Ta$_{2}$ZrC$_{3}$ [Cmcm] by DFT (PBEsol) -> volume 11.5 Å³ per atom
Ni$_{2}$CoWSi$_{8}$ [P2/m] by SevenNet-l3i5 (machine-learned potential) -> volume 13.9 Å³ per atom